Simulation summary

NaAlPo2 (space group I4/mcm) was studied in PET-MAD-S 1.6+D3(BJ) (machine-learned potential) (remark: without LO-TO splitting), where its top optical phonon equals 327 cm-1. Ge2 Sc2 Te5 (space group Cm, monoclinic) was studied in PET-MAD-S 1.6 (machine-learned potential) (remark: without LO-TO splitting), where its top optical phonon equals 214 cm-1. Mn2 Nb1 Zr1 (space group Fm-3m, cubic) was studied in GGA-PBEsol (remark: without LO-TO splitting), where its top optical phonon equals 244 cm-1. Within PET-OMat-S (machine-learned potential), Br2 Cl4 Rb2 Ti1 (space group I4/mmm, tetragonal) (remark: without LO-TO splitting) is found to have a top optical phonon of 320 cm-1. Within PET-OMat-S (machine-learned potential), B2 C2 Sr1 (space group P4/mbm, tetragonal) (remark: without LO-TO splitting) is found to have a top optical phonon of 1244 cm-1. Within r²SCAN, Ir8Co (space group I4/mmm) (remark: without LO-TO splitting) is found to have a top optical phonon of 204 cm-1. Hg1 K2 Te2 (space group C2/m, monoclinic) was studied in MACE-MPA-0+D3(BJ) (machine-learned potential) (remark: without LO-TO splitting), where its top optical phonon equals 200 cm-1. Within SevenNet-0+D3(BJ) (machine-learned potential), Se4 Te1 Zr1 (space group P2/m, monoclinic) (remark: without LO-TO splitting) is found to have a top optical phonon of 221 cm-1.